DFT results

Compound; Case; Theory; Remark; ⁶⁷Zn NQCC (C_Q) [MHz]; EFG asymmetry parameter η
amorphous InGaZnO4 of low density (5.24 g/cm³); "Zn atom (with a share of the trapped electrons; neighbours O at 1.89 and 1.95 Å; nearest metal Zn at 2.56 Å; 1.77 Å from the defect) at an O vacancy holding one H (charge -1; as H on metal; the missing O was bonded to 1 In and 2 Zn; nearest metals In at 1.7 Å, Zn at 1.8 Å, Zn at 1.9 Å, Zn at 2.5 Å and Zn at 3.2 Å)"; LAK on r2SCAN geometries; "such values missed their lab check; a learned potential made the glass; metals trap two of the electrons, and in HSE06 such forms are almost never as stable as charge +1"; 47.0; 0.33